Calculated properties

compound	symmetry	case	method	result
V36CrRh17C18	P-6m2	no spin	DFT-r2SCAN	ρ_calc 7.84 g/cm³; E_coh 6.10 eV/atom; N(E_F) 0.753 per eV per atom
Y4ThN5	#87	-	r²SCAN+rVV10	ρ_calc 7.21 g/cm³; ΔE vs. competing phases 4 meV per atom; E_coh 6.76 eV/atom; N(E_F) 0.15 per eV per atom
Sc2GeSe	#166	-	DFT-r2SCAN	ρ_calc 4.80 g/cm³; ΔE vs. competing phases 2 meV per atom; E_coh 5.04 eV/atom; N(E_F) 0.15 per eV per atom
ZrAuZn	P63/mmc	-	DFT-r2SCAN	ρ_calc 10.69 g/cm³; ΔE vs. competing phases 54 meV per atom; E_coh 4.01 eV/atom; N(E_F) 0.45 per eV per atom
CdGa2SnAs4	#121	-	DFT-PBEsol	ρ_calc 5.52 g/cm³; ΔE vs. competing phases 19 meV per atom; N(E_F) 0.00 per eV per atom
MgBeSn2As4	#82	-	r²SCAN+rVV10	ρ_calc 4.82 g/cm³; ΔE vs. competing phases 23 meV per atom; E_coh 3.41 eV/atom
EuAuIn2	Cmcm	-	DFT-r2SCAN	ρ_calc 9.81 g/cm³; ΔE vs. competing phases 0 meV per atom; E_coh 3.25 eV/atom; N(E_F) 0.47 per eV per atom
NpTe3	#63	-	r²SCAN+rVV10	ρ_calc 8.34 g/cm³; ΔE vs. competing phases -25 meV per atom; E_coh 4.07 eV/atom; N(E_F) 0.28 per eV per atom
Cu2BeSiTe4	I-4	-	r²SCAN+rVV10	ρ_calc 5.67 g/cm³; ΔE vs. competing phases 6 meV per atom; E_coh 3.57 eV/atom
YMgNi	#63	-	DFT-r2SCAN	ρ_calc 4.48 g/cm³; ΔE vs. competing phases -12 meV per atom; E_coh 3.78 eV/atom; N(E_F) 0.63 per eV per atom
HfPd5Ge	#123	-	DFT-r2SCAN	ρ_calc 11.61 g/cm³; ΔE vs. competing phases -13 meV per atom; E_coh 5.13 eV/atom; N(E_F) 0.20 per eV per atom
CaLa12Ni6	Im-3	-	DFT-r2SCAN	ρ_calc 6.07 g/cm³; ΔE vs. competing phases 22 meV per atom; E_coh 4.24 eV/atom; N(E_F) 1.33 per eV per atom